{"formula": "Ir7Zn", "sg": "Fm-3m", "xc": "SCAN", "remark": "doubtful", "density of states within about 0.2 eV of the Fermi energy [states/eV per atom]": 0.734}
{"formula": "HgMn6S7", "sg": "I-4m2", "xc": "MACE-MPA-0 (machine-learned potential)", "lowest optical-branch frequency at the BZ center (negative for an imaginary mode) [cm-1]": 25.45}
{"formula": "Nb12InAl3", "sg": "Pmmm", "case": "+1.5% uniaxial strain along [010]", "xc": "r2SCAN", "calculated bandgap [eV]": 0.00}
{"formula": "Fe3Ag5CoNi", "sg": "Pm", "xc": "PBEsol", "crystal density [g/cc]": 9.806, "average distance from each atom to its closest neighbor [Å]": 2.613, "lattice parameter along the a axis [Å]": 5.919, "cell parameter along the b axis [Å]": 3.960, "length of lattice vector c [Å]": 5.956, "conventional-cell β [degrees]": 90.05}
{"formula": "Hf5TaSiC3", "sg": "P3m1", "xc": "PET-OMat-S (machine-learned potential)", "lowest optical-branch frequency at the BZ center (negative for an imaginary mode) [cm-1]": -39.55}
{"formula": "K3Ca2F7", "sg": "I4/mmm", "xc": "LAK", "calculated bandgap [eV]": 6.49}
{"formula": "CClF3", "sg": "Cmc21", "case": "at 2 GPa", "xc": "HSE06+D3", "atomic volume [Å³/atom]": 14.2}
{"formula": "Au3AgBi2In2", "sg": "Pmmm", "xc": "PBEsol", "atomic volume [Å³/atom]": 21.6}
{"formula": "Li4MnPd5", "sg": "P4/mmm", "xc": "PBEsol", "remark": "not the ground state; doubtful: two programs disagree under PBEsol", "formation enthalpy [eV atom⁻¹]": -0.32}
{"formula": "Gd6UO12", "sg": "R-3", "xc": "PBEsol", "G_VRH [GPa]": 59.65, "aggregate Young's modulus Y (VRH) [GPa]": 157.0, "C11 [GPa]": 226.5, "C12 [GPa]": 121.3, "C13 [GPa]": 88.34, "C33 [GPa]": 233.3}
{"formula": "CoGe2", "sg": "P42/mnm", "case": "+1% biaxial strain in the (001) plane", "xc": "PBEsol+DMFT", "long-time d-shell moment in the paramagnet (maximum over sites) [μ_B]": 0.190, "largest unscreened (instantaneous) d-shell local moment [μ_B]": 1.352, "quasiparticle mass renormalization": 1.279}
{"formula": "CrNb2AlC3", "sg": "R3m", "xc": "PET-OMat-S (machine-learned potential)", "B0 [GPa]": 226}
{"formula": "Cd5OTe4", "sg": "I-4m2", "xc": "PBEsol", "lowest optical-branch frequency at the BZ center (negative for an imaginary mode) [cm-1]": 21.29}
{"formula": "KAsH4", "sg": "C2", "xc": "PBEsol", "formation enthalpy [eV atom⁻¹]": 0.02}
{"formula": "TaW6Ti", "sg": "P4/mmm", "xc": "PBEsol", "atomic volume [Å³/atom]": 15.8}
{"formula": "Y3Os2Au", "sg": "P4/mmm", "xc": "PET-OMat-S (machine-learned potential)", "G_VRH [GPa]": 40.51, "aggregate Young's modulus Y (VRH) [GPa]": 107.2, "C11 [GPa]": 177.4, "C12 [GPa]": 64.09, "C13 [GPa]": 73.18, "C33 [GPa]": 137.7}